Calculated properties

crystal & theory & remark & result \\
\hline
the reaction Rh(CO)* → Rh* + CO* on Al/Rh-terminated RhAl(110) & harmonic transition-state theory on RPBE//rev-vdW-DF2 & - & log10 of the forward rate constant in s⁻¹ at 200 °C 6.6; log10 of the forward rate constant in s⁻¹ at 300 °C 7.6; log10 of the forward rate constant in s⁻¹ at 400 °C 8.3; lg(k_rev/s⁻¹) at 300 °C, site-normalised, unit coverages 9.1 \\
NH2(ads) → NH(ads) + H(ads) on CoSi2(110) with mixed Co/Si termination & harmonic transition-state theory on optB88-vdW//rev-vdW-DF2 & the same calculation in rev-vdW-DF2 missed its lab check on barriers & log10 of the forward rate constant in s⁻¹ at 200 °C 2.1; log10 of the forward rate constant in s⁻¹ at 300 °C 4.0; log10 of the forward rate constant in s⁻¹ at 400 °C 5.4; lg(k_rev/s⁻¹) at 300 °C, site-normalised, unit coverages 3.5 \\
AlH(CH3)2Cl* + TaCl4* → Al(CH3)2Cl* + TaHCl4* on Al3Ta(110) (Al termination) & harmonic transition-state theory on rev-vdW-DF2 & this method missed its lab check on barriers; the program warned about an electronic state; the barrier may be too low, as DFT didn't follow the whole path; a much lower path may exist & base-10 logarithm of the per-site forward rate constant in s⁻¹ at 200 °C and unit coverages -3.8; base-10 logarithm of the per-site forward rate constant in s⁻¹ at 300 °C and unit coverages -1.1; base-10 logarithm of the per-site forward rate constant in s⁻¹ at 400 °C and unit coverages 0.9 \\
CH3CHCH* → CH3CCH* + H* on the Al-terminated Al3Ti(110) surface & harmonic transition-state theory on optB88-vdW//rev-vdW-DF2 & the same calculation in rev-vdW-DF2 missed its lab check on barriers & log10 of the forward rate constant in s⁻¹ at 200 °C 6.6; log10 of the forward rate constant in s⁻¹ at 300 °C 7.6; log10 of the forward rate constant in s⁻¹ at 400 °C 8.4; lg(k_rev/s⁻¹) at 300 °C, site-normalised, unit coverages 7.2 \\
NH2NH* fragmentation step giving NH2* + NH* on an Ru(10-15) slab & harmonic transition-state theory on optB88-vdW//rev-vdW-DF2 & the same calculation in rev-vdW-DF2 missed its lab check on barriers & log10 of the forward rate constant in s⁻¹ at 200 °C 8.7; log10 of the forward rate constant in s⁻¹ at 300 °C 9.6; log10 of the forward rate constant in s⁻¹ at 400 °C 10.2; lg(k_rev/s⁻¹) at 300 °C, site-normalised, unit coverages -8.7 \\
the reaction CH3C(CH)CH* → CH3C(C)CH* + H* on N-terminated ε-TaN(10-11) & harmonic transition-state theory on r2SCAN+rVV10//rev-vdW-DF2 & the same calculation in rev-vdW-DF2 missed its lab check on barriers; the barrier may be far too high, as the path may not begin at the reactant's lowest pose & log10 of the forward rate constant in s⁻¹ at 200 °C 2.0; log10 of the forward rate constant in s⁻¹ at 300 °C 3.9; log10 of the forward rate constant in s⁻¹ at 400 °C 5.2; lg(k_rev/s⁻¹) at 300 °C, site-normalised, unit coverages 3.0 \\
SiCl3F* → SiCl3* + F* on C49 TiSi2(021) (Si-terminated, a < c < b setting) & harmonic transition-state theory on RPBE//rev-vdW-DF2 & DFT didn't follow the whole path; the reactant is unbound in this method, so this means little & log10 of the forward rate constant in s⁻¹ at 200 °C 3.0; log10 of the forward rate constant in s⁻¹ at 300 °C 4.5; log10 of the forward rate constant in s⁻¹ at 400 °C 5.7 \\
reaction Mo((CH3)3CN)* → Mo(CH3C(CH2)(CH3)N)* + H* on Mo(110) & harmonic transition-state theory on RPBE//rev-vdW-DF2 & a bond is so stretched that an adsorbate may be little more than its pieces; a ligand is bound by another atom than usual; the barrier may be too low, as DFT didn't follow the whole path & log10 of the forward rate constant in s⁻¹ at 200 °C 5.1; log10 of the forward rate constant in s⁻¹ at 300 °C 6.4; log10 of the forward rate constant in s⁻¹ at 400 °C 7.3 \\
the reaction CH3CNHC* → CH3CNC* + H* on Rh(111) & harmonic transition-state theory on RPBE//rev-vdW-DF2 & - & log10 of the forward rate constant in s⁻¹ at 200 °C -1.6; log10 of the forward rate constant in s⁻¹ at 300 °C 0.9; log10 of the forward rate constant in s⁻¹ at 400 °C 2.7; lg(k_rev/s⁻¹) at 300 °C, site-normalised, unit coverages 0.1 \\
decomposition of adsorbed CNH to adsorbed NH and adsorbed atomic carbon on the Ir(111) surface & harmonic transition-state theory on rev-vdW-DF2 & this method missed its lab check on barriers & log10 of the forward rate constant in s⁻¹ at 200 °C -7.5; log10 of the forward rate constant in s⁻¹ at 300 °C -4.2; log10 of the forward rate constant in s⁻¹ at 400 °C -2.0; lg(k_rev/s⁻¹) at 300 °C, site-normalised, unit coverages -4.7 \\
the reaction cyclo[C(CH3)(SiCl2)CHCHCHCH]* → cyclo[C(CH3)(SiCl)CHCHCHCH]* + Cl* on Sc/Si-terminated ScSi(010) (axes c < a < b) & harmonic transition-state theory on RPBE//rev-vdW-DF2 & - & log10 of the forward rate constant in s⁻¹ at 200 °C 9.5; log10 of the forward rate constant in s⁻¹ at 300 °C 10.1; log10 of the forward rate constant in s⁻¹ at 400 °C 10.5 \\
*CH3C(CH2)NC(CH3)NC(CH2)CH2 + *O → *CH3C(CH)NC(CH3)NC(CH2)CH2 + *OH on Cu(111) & harmonic transition-state theory on optB88-vdW//rev-vdW-DF2 & the same calculation in rev-vdW-DF2 missed its lab check on barriers & base-10 logarithm of the per-site forward rate constant in s⁻¹ at 200 °C and unit coverages 5.4; base-10 logarithm of the per-site forward rate constant in s⁻¹ at 300 °C and unit coverages 6.7; base-10 logarithm of the per-site forward rate constant in s⁻¹ at 400 °C and unit coverages 7.6; lg(k_rev/s⁻¹) at 300 °C, site-normalised, unit coverages 5.9 \\